chalcostibite CuSbS₂ (space group Pnma) | DD-RSH-CAM | calculated maximum gap around the Fermi energy 1.740 eV | calculated highest occupied to lowest unoccupied eigenvalue gap 1.740 eV; vs expt.: band gap 1.5 eV (approximate)